{"compound": "gaseous Ir(SiH3)(CO)3⁻", "system": "doublet, anion of: tricarbonyl(silyl)iridium", "method": "ωB97X-D3(BJ)", "r(Ir-Si) [Å]": 2.339, "distance from central Ir to ligand C [Å]": 1.902, "bond angle ∠(C–Ir–C) [°]": 120, "bond angle ∠(C–Ir–Si) [°]": 92}